[DFT-r2SCAN] (100)-oriented LaRuPdSi2 surface [No. 119], t_film = 12.3 Å: workfunction = 4.05 eV
[r2SCAN+D3(BJ)-ATM] (10-11)-oriented Ir2PdSn4 surface [No. 166], t_film = 10.8 Å: workfunction = 4.39 eV
[DFT-PBEsol] CuGe2As3 [Imm2], (100) surface, 5.9 Å film: workfunction = 4.93 eV
[DFT-PBEsol] Ta3TiC4, slab cut parallel to the (11-20) plane, roughly 8 Å in thickness, a {110} face of the cubic parent, outermost tantalum substituted with tungsten: workfunction = 4.54 eV
[MS-B86bl] MgZrRhIn [F-43m], (110) surface, 7.0 Å film: workfunction = 3.75 eV
[PBEsol+D3(BJ)] (100)-oriented In2BiO5 surface [No. 15], t_film = 10.3 Å (remark: doubtful: the cell's symmetry or starting geometry may have kept it from a lower structure): workfunction = 5.61 eV
[DFT-r2SCAN] NiSe, (110) film, about 9 Å thick, with Te for the outermost Se: workfunction = 4.57 eV
[DFT-r2SCAN] (100)-oriented CaY3Zr2N6 surface [No. 12], t_film = 7.1 Å: workfunction = 2.18 eV
[BLYP] (100)-oriented Au2SnBi surface [No. 59], t_film = 11.0 Å: workfunction = 4.07 eV
[DFT-PBEsol] (100)-oriented MoCo2Pt surface [No. 119], t_film = 7.3 Å: workfunction = 4.96 eV
[DFT-r2SCAN] (110)-oriented AgTeSe4 surface [No. 13], t_film = 4.0 Å: workfunction = 5.04 eV
[DFT-HSE06] (100)-oriented Fe13Si2 surface [No. 12], t_film = 11.3 Å (remark: doubtful): workfunction = 4.32 eV